Simulation summary

Zn₂Pb₂SeSTe₂ in P3m1, trigonal by PBEsol -> mean atomic volume 32 Å3/atom